Simulation summary

Formula, Symmetry, Case, Method, Remark, Result
(0 1 0)-oriented NbTaW₆ surface, Imm2, 9.0 Å thick, r2SCAN, -, vacuum work function 4.73 eV
La2AuGa7, P-4m2, "Ag substituting for Au, 1 in 4", AM05, doubtful: it includes the strain energy of another functional's geometry, substitution energy 0.57 eV
C₂Ge₅PSi₆Sn₂, Cm, distant pair, AM05, doubtful: it includes the strain energy of another functional's geometry, E_int of the pair (< 0 for attraction) 0.285 eV
Al₃Zr₂, Fdd2, -, HSE06, -, average DOS within approximately ±0.4 eV of the Fermi level 0.419 states/eV per atom
HfLuO₅Sc, Cmc2₁, "point defect Zr_{Hf}, sublattice concentration 1/4", HSE06, -, lattice parameter a 3.972 angstrom; b-axis lattice constant 10.56 angstrom; c-axis lattice parameter 10.80 angstrom; average distance from the dopant site to its 6 nearest neighbors 2.108 angstrom; relative change in mean atomic volume 0.125 %
Au, -, "point defect Mo_{Au}, sublattice concentration 1/27", r2SCAN, -, substitution energy 1.35 eV
AuGaMg₂Se₄, I4̄2m, -, SG4, -, theoretical band gap Eg 0.82 eV
Sc₂ZnZr, P4/mmm, -, r2SCAN-L, -, average DOS within approximately ±0.2 eV of the Fermi level 1.066 states/eV per atom
HfPt₃Si₄Y₂, P4̄m2, "neutral point defect V_{Y}, 30-atom supercell", r2SCAN, -, average DOS within approximately ±0.4 eV of the Fermi level 0.373 states/eV per atom
Ca6Mg2O, Fm-3m, "Cl substituting for O, 1 in 4", r2SCAN, -, substitution energy 2.69 eV
(1 1 0)-oriented Cl₆Cs₂Se surface, Fm3̄m, 3.6 Å thick, HSE06, -, electron affinity χ 3.19 eV
CoFe₃Si₄, R3, "neutral point defect Cᵢ, 32-atom cell, μi = μi(pure element)", PBEsol, -, energy of formation 3.09 eV